Task: estimate the r²SCAN result for Hf2TiInB (space group P4/mmm, #123).
Answer: volume-normalised absorption cross-section of a small spherical particle in water over 400–700 nm 8.4 μm²/μm³ and volume-normalised absorption cross-section of a small spherical particle in water over 700–1350 nm 3.6 μm²/μm³

Q: What does r²SCAN give for PtGeTe (space group Pmn2_1, #31)?
A: The volume-normalised absorption cross-section of a small spherical particle in water over 400–700 nm is 8.1 μm²/μm³ and the volume-normalised absorption cross-section of a small spherical particle in water over 700–1350 nm is 1.8 μm²/μm³.